Simulation summary

* orthorhombic IrV<sub>5</sub> (space group Cmmm): r²SCAN volume-specific absorption cross-section σ<sub>abs</sub>/V of a small sphere in H₂O (400–700 nm) 9.6 μm²/μm³, volume-specific absorption cross-section σ<sub>abs</sub>/V of a small sphere in H₂O (700–1350 nm) 3.4 μm²/μm³
* tetragonal In<sub>2</sub>Pd<sub>9</sub>Y (space group P4/mmm): r²SCAN volume-specific absorption cross-section σ<sub>abs</sub>/V of a small sphere in H₂O (400–700 nm) 15 μm²/μm³, volume-specific absorption cross-section σ<sub>abs</sub>/V of a small sphere in H₂O (700–1350 nm) 5.3 μm²/μm³
* orthorhombic RhSbO<sub>4</sub> (space group Cmmm): r²SCAN volume-specific absorption cross-section σ<sub>abs</sub>/V of a small sphere in H₂O (400–700 nm) 4.7 μm²/μm³, volume-specific absorption cross-section σ<sub>abs</sub>/V of a small sphere in H₂O (700–1350 nm) 0.44 μm²/μm³
* orthorhombic Cr<sub>2</sub>ZrCP (space group Cmcm): r²SCAN volume-specific absorption cross-section σ<sub>abs</sub>/V of a small sphere in H₂O (400–700 nm) 15 μm²/μm³, volume-specific absorption cross-section σ<sub>abs</sub>/V of a small sphere in H₂O (700–1350 nm) 4.4 μm²/μm³
* Cr2CoIr (space group I4/mmm): r²SCAN volume-specific absorption cross-section σ<sub>abs</sub>/V of a small sphere in H₂O (400–700 nm) 8.9 μm²/μm³, volume-specific absorption cross-section σ<sub>abs</sub>/V of a small sphere in H₂O (700–1350 nm) 3.9 μm²/μm³
* orthorhombic Pd<sub>2</sub>CaSr (space group Amm2): r²SCAN volume-specific absorption cross-section σ<sub>abs</sub>/V of a small sphere in H₂O (400–700 nm) 26 μm²/μm³, volume-specific absorption cross-section σ<sub>abs</sub>/V of a small sphere in H₂O (700–1350 nm) 6.2 μm²/μm³
* tetragonal SnGaRhNiLa (space group P4/nmm): r²SCAN volume-specific absorption cross-section σ<sub>abs</sub>/V of a small sphere in H₂O (400–700 nm) 21 μm²/μm³, volume-specific absorption cross-section σ<sub>abs</sub>/V of a small sphere in H₂O (700–1350 nm) 6.9 μm²/μm³
* orthorhombic Al<sub>3</sub>Au<sub>2</sub>IrZr<sub>2</sub>Hf (space group Amm2): r²SCAN volume-specific absorption cross-section σ<sub>abs</sub>/V of a small sphere in H₂O (400–700 nm) 14 μm²/μm³, volume-specific absorption cross-section σ<sub>abs</sub>/V of a small sphere in H₂O (700–1350 nm) 5.2 μm²/μm³
* Sr2PdPt3Sb4 (space group P-4m2): r²SCAN volume-specific absorption cross-section σ<sub>abs</sub>/V of a small sphere in H₂O (400–700 nm) 25 μm²/μm³, volume-specific absorption cross-section σ<sub>abs</sub>/V of a small sphere in H₂O (700–1350 nm) 6.6 μm²/μm³
* monoclinic IrTiP (space group P2<sub>1</sub>/m): r²SCAN volume-specific absorption cross-section σ<sub>abs</sub>/V of a small sphere in H₂O (400–700 nm) 11 μm²/μm³, volume-specific absorption cross-section σ<sub>abs</sub>/V of a small sphere in H₂O (700–1350 nm) 3.2 μm²/μm³
* D019 Ir<sub>3</sub>W (space group P6<sub>3</sub>/mmc): r²SCAN volume-specific absorption cross-section σ<sub>abs</sub>/V of a small sphere in H₂O (400–700 nm) 6.2 μm²/μm³, volume-specific absorption cross-section σ<sub>abs</sub>/V of a small sphere in H₂O (700–1350 nm) 3.6 μm²/μm³
* rhombohedral AlGaCu<sub>6</sub>Sr<sub>2</sub> (space group R-3m): r²SCAN volume-specific absorption cross-section σ<sub>abs</sub>/V of a small sphere in H₂O (400–700 nm) 30 μm²/μm³, volume-specific absorption cross-section σ<sub>abs</sub>/V of a small sphere in H₂O (700–1350 nm) 4.5 μm²/μm³
* cubic TlTm (space group Pm-3m): r²SCAN volume-specific absorption cross-section σ<sub>abs</sub>/V of a small sphere in H₂O (400–700 nm) 15 μm²/μm³, volume-specific absorption cross-section σ<sub>abs</sub>/V of a small sphere in H₂O (700–1350 nm) 4.4 μm²/μm³
* monoclinic Hf<sub>2</sub>Y<sub>2</sub>N<sub>3</sub> (space group C2/m): r²SCAN volume-specific absorption cross-section σ<sub>abs</sub>/V of a small sphere in H₂O (400–700 nm) 24 μm²/μm³, volume-specific absorption cross-section σ<sub>abs</sub>/V of a small sphere in H₂O (700–1350 nm) 7.4 μm²/μm³
* tetragonal InAuCa<sub>2</sub> (space group P4/mmm): r²SCAN volume-specific absorption cross-section σ<sub>abs</sub>/V of a small sphere in H₂O (400–700 nm) 35 μm²/μm³, volume-specific absorption cross-section σ<sub>abs</sub>/V of a small sphere in H₂O (700–1350 nm) 4.1 μm²/μm³
* hexagonal Sn<sub>6</sub>Fe<sub>6</sub>Ti (space group P6/mmm): r²SCAN volume-specific absorption cross-section σ<sub>abs</sub>/V of a small sphere in H₂O (400–700 nm) 12 μm²/μm³, volume-specific absorption cross-section σ<sub>abs</sub>/V of a small sphere in H₂O (700–1350 nm) 4.0 μm²/μm³
* monoclinic Bi<sub>2</sub>IrMg<sub>8</sub> (space group C2/m): r²SCAN volume-specific absorption cross-section σ<sub>abs</sub>/V of a small sphere in H₂O (400–700 nm) 11 μm²/μm³, volume-specific absorption cross-section σ<sub>abs</sub>/V of a small sphere in H₂O (700–1350 nm) 4.9 μm²/μm³
* monoclinic OsTlOBr<sub>4</sub> (space group C2/m): r2SCAN+rVV10 volume-specific absorption cross-section σ<sub>abs</sub>/V of a small sphere in H₂O (400–700 nm) 19 μm²/μm³, volume-specific absorption cross-section σ<sub>abs</sub>/V of a small sphere in H₂O (700–1350 nm) 11 μm²/μm³
* tetragonal Zr<sub>8</sub>Hf (space group I4/mmm): r²SCAN volume-specific absorption cross-section σ<sub>abs</sub>/V of a small sphere in H₂O (400–700 nm) 16 μm²/μm³, volume-specific absorption cross-section σ<sub>abs</sub>/V of a small sphere in H₂O (700–1350 nm) 4.9 μm²/μm³
* orthorhombic GaAu<sub>6</sub>Ag<sub>5</sub> (space group Cmmm): r²SCAN volume-specific absorption cross-section σ<sub>abs</sub>/V of a small sphere in H₂O (400–700 nm) 30 μm²/μm³, volume-specific absorption cross-section σ<sub>abs</sub>/V of a small sphere in H₂O (700–1350 nm) 1.3 μm²/μm³
* GeTeSe (space group Pmm2): r2SCAN+rVV10 volume-specific absorption cross-section σ<sub>abs</sub>/V of a small sphere in H₂O (400–700 nm) 9.4 μm²/μm³, volume-specific absorption cross-section σ<sub>abs</sub>/V of a small sphere in H₂O (700–1350 nm) 7.6 μm²/μm³
* orthorhombic Ga<sub>3</sub>MgSr (space group Cmcm): r²SCAN volume-specific absorption cross-section σ<sub>abs</sub>/V of a small sphere in H₂O (400–700 nm) 14 μm²/μm³, volume-specific absorption cross-section σ<sub>abs</sub>/V of a small sphere in H₂O (700–1350 nm) 7.6 μm²/μm³
* orthorhombic AlNb<sub>2</sub>Ta<sub>3</sub> (space group Cmmm): r²SCAN volume-specific absorption cross-section σ<sub>abs</sub>/V of a small sphere in H₂O (400–700 nm) 13 μm²/μm³, volume-specific absorption cross-section σ<sub>abs</sub>/V of a small sphere in H₂O (700–1350 nm) 4.4 μm²/μm³
* tetragonal MnWV<sub>2</sub> (space group P4/mmm): r²SCAN volume-specific absorption cross-section σ<sub>abs</sub>/V of a small sphere in H₂O (400–700 nm) 9.8 μm²/μm³, volume-specific absorption cross-section σ<sub>abs</sub>/V of a small sphere in H₂O (700–1350 nm) 3.4 μm²/μm³